With LDA, we obtain for PdAuSn4 (space group P4/mmm) a calculated E_g of 0.00 eV.
Calculations on Mg3Cd2ZnSe6 (space group P3m1) with M06-SX yield a calculated E_g of 2.30 eV.
With rSCAN, we obtain for CsLaSn2O6 (space group P4/mmm) a calculated E_g of 1.69 eV.
With HSE06, we obtain for FePtF6 (space group R-3) (remark: doubtful: the run may have ended in a false, metastable or unconverged electronic or spin state) a calculated E_g of 0.00 eV.
With HSE12s, we obtain for Zr2FeN (space group P6_3/mmc) a calculated E_g of 0.00 eV.
With r2SCAN, we obtain for LuNi4Ga2Al (space group R-3m) (under biaxial strain of -1% in the (10-10) plane) a calculated E_g of 0.00 eV.
Calculations on YGeTeO6 (space group P312) with PBEsol yield a calculated E_g of 0.00 eV.
Calculations on Ca2MnO3 (space group Immm) (uniaxial ε_[010] = +3.6%, ε_⊥ = 0) with HSE06 yield a calculated E_g of 3.92 eV.
Calculations on MnFe6Pt (space group Pmm2) with PBEsol yield a calculated E_g of 0.00 eV.
With B3LYP, we obtain for Cd3Be3SSe5 (space group Cm) a calculated E_g of 2.84 eV.
Calculations on tetragonal beta-Bi2O3 with MVS yield a calculated E_g of 2.32 eV. In the lab, it shows a band gap of 2.58 eV (β, tetragonal).
With HSE06, we obtain for Zn3Se2Te (space group I-4m2) a calculated E_g of 2.02 eV.
Calculations on BAl3P3As (space group P3m1) with HSE06 yield a calculated E_g of 1.33 eV.
With sX-LDA, we obtain for Sn2ZnCdTe4 (space group P3m1) (under biaxial strain of +1% in the (0001) plane) a calculated E_g of 0.34 eV.
With LDA, we obtain for Hf3CoNi2Si3 (space group P3m1) a calculated E_g of 0.00 eV.
Calculations on Sc8Cd3Ag (space group C2/m) (strained +1.12% in shear between [010] and [100]) with PBEsol yield a calculated E_g of 0.00 eV.
With HSE06+D3(BJ), we obtain for Ti4S5Se2Te (space group P3m1) a calculated E_g of 0.00 eV.
With HSEsol, we obtain for Hf5Os4Co (space group P4/mmm) a calculated E_g of 0.00 eV.
With rev-vdW-DF2, we obtain for SnCl2O3S2 (space group P3_121) a calculated E_g of 0.45 eV.
With LDA, we obtain for CoNiCu2 (space group P-6m2) a calculated E_g of 0.00 eV.
Calculations on wurtzite CdSe (space group P63mc) (+4.5% shear strain between [11-20] and [0001]) with GAM yield a calculated E_g of 0.47 eV. As measured, unstrained CdSe (wurtzite, P63mc) has a band gap of 1.75 eV (298 K).
Calculations on Fr2PdF6 (space group Fm-3m) with DD-PBE0 yield a calculated E_g of 7.49 eV.
Calculations on CeIrAl4Ga2 (space group P4/mmm) (+4.5% shear strain between [110] and [001]) with r²SCAN+SOC yield a calculated E_g of 0.00 eV.
With DD-r²SCANH, we obtain for Li3AgH4Se4 (space group P2) (cell parameters taken from NaLi3H4Se4) a calculated E_g of 4.43 eV.
With EV93, we obtain for WCl3Br (space group C2/m) (at a pressure of 2 GPa) a calculated E_g of 0.18 eV.
Calculations on InAl4P4Sb (space group R3m) (under biaxial strain of +1% in the (0001) plane) with HSE06 yield a calculated E_g of 1.02 eV.
With GFN1-xTB (tight binding), we obtain for MgMo5S8 (space group F-43m) (remark: doubtful: the gap is so narrow that the bands may be crossed or inverted) a calculated E_g of 0.12 eV.
Calculations on HfIr (space group P4/mmm) with r²SCAN+SOC yield a calculated E_g of 0.00 eV.
Calculations on Zr2SnSSe5 (space group Cm) with SCAN+rVV10 yield a calculated E_g of 0.23 eV.
With r2SCAN, we obtain for ScNi2Si3 (space group I4/mmm) a calculated E_g of 0.00 eV.
Calculations on In4GaAlN3As3 (space group Cm) (at a pressure of 10 GPa) with HSE06 yield a calculated E_g of 0.00 eV.
With TM, we obtain for MgHgGe2P4 (space group I-4) (+2.4% uniaxial deformation along [001]) a calculated E_g of 1.32 eV.